First-principles data

## Ti(NH)Cl4 adsorbed on TiN(100) exposing both N and Ti atoms
rev-vdW-DF2 results
shortest interfacial Ti–N bond, adsorbate Ti to surface N: 2.23 Å
shortest bond from adsorbate Ti to surface Ti: 2.97 Å
shortest interfacial Cl–Ti bond, adsorbate Cl to surface Ti: 2.42 Å
shortest interfacial N–Ti bond, adsorbate N to surface Ti: 1.95 Å
r_max(Ti–Cl), adsorbate-internal bonds: 2.62 Å
d_Ti–N of the adsorbed species: 1.86 Å